Q: What does HSE06 give for interstitial O near the interface of amorphous HfO2 on amorphous In3GaZn2O8 (1.8 Å into the amorphous In3GaZn2O8 from interface 1, bonded to 1 Hf + 1 In + 1 O at charge +2, bonded to 2 Hf + 1 Zn at charge -2) (remark: one site in one model; a metastable level; its depth differs with its charge; this method missed its lab check; includes rebonding)?
A: The charge transition level above the a-In3GaZn2O8 VBM for -1 → -2, at the fixed geometry of the initial charge state is 2.81 eV, the reorganisation energy released in charge state -2 after vertical charge transition from -1 is 1.58 eV and the total mass-weighted displacement, -1/-2 is 14.8 amu^½ Å.